DFT results

Within TASK, NaPbIrH<sub>6</sub> (sodium lead iridium hydride) (F-43m, #216) is found to have a m<sub>e</sub>* of 0.51 m₀. Within r2SCAN meta-GGA, Cd<sub>3</sub>HgS<sub>3</sub>Se (Pm, #6) is found to have a m<sub>e</sub>* of 0.10 m₀. Within GGA-PBEsol, Al<sub>7</sub>P<sub>2</sub>As<sub>2</sub>Sb<sub>3</sub> (R3m, #160) (remark: doubtful) is found to have a m<sub>e</sub>* of 0.16 m₀. Li2CaI4 (C2/m) was studied in GGA-PBEsol, where its m<sub>e</sub>* equals 0.73 m₀. Within DFT-LDA, MnAlSi (manganese aluminum silicide) (I4mm, #107) (remark: doubtful) is found to have a m<sub>e</sub>* of 1.11 m₀. Within WC, B<sub>2</sub>NP (P3m1, #156) (remark: doubtful: the gap is so narrow that the bands may be inverted) is found to have a m<sub>e</sub>* of 0.41 m₀. SbNS (P2<sub>1</sub>/c, #14) was studied in HLE17, where its m<sub>e</sub>* equals 0.83 m₀. Cs<sub>2</sub>AuBr (cesium gold bromide) (Fm-3m, #225) was studied in vdW-DF-cx, where its m<sub>e</sub>* equals 0.34 m₀. InPO4 (C2221) was studied in N12 (remark: doubtful: it relaxed to a cell whose proportions differ from the given one's by over 8%), where its m<sub>e</sub>* equals 0.68 m₀. Hg2PI2 (P-1) was studied in r²SCAN+D3(BJ) (remark: doubtful), where its m<sub>e</sub>* equals 0.53 m₀. K2MoOBr5 (I4mm) was studied in r2SCAN meta-GGA (remark: doubtful), where its m<sub>e</sub>* equals 1.64 m₀. Al<sub>7</sub>N<sub>2</sub>P<sub>5</sub> (R3m, #160) was studied in HSE06 hybrid DFT, where its m<sub>e</sub>* equals 0.27 m₀. Within GGA-PBEsol, Cs<sub>2</sub>AuP (cesium gold phosphide) (Cmcm, #63) is found to have a m<sub>e</sub>* of 0.37 m₀. Al<sub>3</sub>GaTe<sub>2</sub>SeS (Cm, #8) was studied in OFR2, where its m<sub>e</sub>* equals 0.36 m₀. Ba2 F1 H1 I2 (P-4m2) was studied in HSE06 hybrid DFT, where its m<sub>e</sub>* equals 0.50 m₀. MgCd2WN4 (I-42m) was studied in GGA-PBEsol, where its m<sub>e</sub>* equals 0.53 m₀. Sr2CaPbS4 (P2/m) was studied in DFT-LDA, where its m<sub>e</sub>* equals 0.43 m₀. Within mBEEF, chalcopyrite LiGaSe<sub>2</sub> is found to have a m<sub>e</sub>* of 0.33 m₀. Within r2SCAN meta-GGA, AgBiF<sub>4</sub> (silver bismuth fluoride) (P4/mmm, #123) is found to have a m<sub>e</sub>* of 0.50 m₀. Within BEEF-vdW, Ba<sub>2</sub>PtH<sub>4</sub> (barium platinum hydride) (I4/mmm, #139) is found to have a m<sub>e</sub>* of 0.54 m₀. ScInN2 (Pmn21) was studied in r2SCAN meta-GGA, where its m<sub>e</sub>* equals 0.35 m₀. Within HSE06 hybrid DFT, Mg<sub>2</sub>LaNbO<sub>6</sub> (magnesium lanthanum niobium oxide) (I4/m, #87) is found to have a m<sub>e</sub>* of 0.36 m₀. Within rVV10, In2Te5(I) (Cc) is found to have a m<sub>e</sub>* of 0.15 m₀. InGa<sub>2</sub>AlAsSb<sub>3</sub> (Cm, #8) was studied in r2SCAN meta-GGA, where its m<sub>e</sub>* equals 0.04 m₀. Within DFT-LDA, Ga<sub>7</sub>AlSe<sub>8</sub> (gallium aluminum selenide) (P3m1, #156) is found to have a m<sub>e</sub>* of 0.12 m₀. B<sub>4</sub>P<sub>2</sub>AsSb (R3m, #160) was studied in optB88-vdW, where its m<sub>e</sub>* equals 0.33 m₀. Within GGA-PBEsol, Sc<sub>4</sub>In<sub>2</sub>GaN<sub>7</sub> (scandium indium gallium nitride) (R3m, #160) is found to have a m<sub>e</sub>* of 0.43 m₀. Within TASK, CaPb<sub>2</sub>BrCl<sub>5</sub> (Cm, #8) (remark: doubtful) is found to have a m<sub>e</sub>* of 0.82 m₀. Within GGA-PBEsol, the Ba-Sr-Bi compound BaSr<sub>2</sub>Bi<sub>2</sub> (P-3m1, #164) (remark: doubtful) is found to have a m<sub>e</sub>* of 0.41 m₀. Within v2-sregTM, SnHgK2SSe3 (Cm, monoclinic) is found to have a m<sub>e</sub>* of 0.21 m₀. CsPtO6I (P312) was studied in GGA-PBEsol, where its m<sub>e</sub>* equals 1.42 m₀. Within r2SCAN meta-GGA, Li<sub>6</sub>AsBi (P-6m2, #187) is found to have a m<sub>e</sub>* of 0.29 m₀.